| compound | symmetry | system | functional | workfunction [eV] |
|---|---|---|---|---|
| Fe3ZrGe2 | P63/mmc | (10-12) surface | DFT-r2SCAN | 3.96 |
| Mn2MoP12 | C2/c | (10-1) surface, spin-unpolarized | DFT-r2SCAN | 5.29 |
| Mg4Rh3Au | I4/mmm | (101) surface | DFT-r2SCAN | 4.11 |
| VCoB3 | Cmcm | (151) surface, no spin | DFT-r2SCAN | 4.78 |
| VFe3Si2 | P-3m1 | (11-20) surface | DFT-r2SCAN | 4.60 |
| Al5Si | Cmmm | (110) surface | DFT-r2SCAN | 4.38 |
| Al5Ni3Hf2 | Cmc21 | (010) surface, spin-unpolarized | DFT-r2SCAN | 4.21 |
| Cu8Rh | I4/mmm | (100) surface | DFT-PBEsol | 4.67 |
| RuTi3 | Immm | (012) surface | DFT-r2SCAN | 3.58 |
| La3SiTe2 | Fddd | (102) surface | r²SCAN+rVV10 | 3.05 |
| Au7ZnAl2 | I4/mmm | (001) surface | DFT-r2SCAN | 4.44 |
| B2 NiMn | Pm-3m | (110) surface | DFT-r2SCAN | 4.59 |